First-principles data

Crystal	Symmetry	System	Method	Remark	Result
MgAlCH	R-3m, No. 166	temperature: 300	DFT (r2SCAN)	-	c-axis κ_lat at 300 K from first-principles Boltzmann transport (r²SCAN) 7.18 W/mK
triclinic CoV2O6	-	temperature: 300	Boltzmann equation in PET-OMat, on a structure that the potential relaxed and DFT didn't	-	MLIP-predicted mean relative line width of the phonon modes at 300 K from the Peierls-Boltzmann equation 2.36 %; coherence fraction κC/κL at 300 K (MLIP, BTE) 16.23 %; 4ph share of the total scattering rate of heat-carrying phonons at 300 K (phonon BTE with an ML potential) 6.4 %; mean free path above which phonons carry half of the heat at 300 K (Boltzmann transport, machine-learned potential) 16.8 nm
Ag1 Ba2 Bi1	Cmcm, No. 63	-	hybrid DFT (HSE06)	-	calculated energy gap 0.00 eV
Sn(C2H6)(HF)2F2·2H2O (-111)	P1, No. 1	-	r2SCAN+rVV10	perhaps lowered by a distortion	surface energy γ 0.31 J/m^2
Ga1 Ge1 Nd1 O6 Sr1	P-1, No. 2	wavelength: 248, thickness: 2000, diameter: 50, bias: 3, gap: HSE06, bands: semilocal	AMSET (on r2SCAN's bands)	-	μe in the photodiode 114.3 cm²/Vs; hole drift mobility in the photodiode 9.9 cm²/Vs
ordered Mg0.75Cd0.25Po	I-42m, No. 121	-	hybrid DFT (HSE06)	-	calculated Eg (direct) 1.45 eV
Be2 H6 Mg1	P-31m, No. 162	temperature: 300	DFT (r2SCAN)	-	c-axis κ_lat at 300 K from first-principles Boltzmann transport (r²SCAN) 18.99 W/mK; r2SCAN isotope effect P = (κ_pure − κ_nat)/κ_nat on the lattice thermal conductivity at 300 K 4.5 %
Pt2 Re1	P63/mmc, No. 194	-	DFT (r2SCAN)	-	compression modulus 301 GPa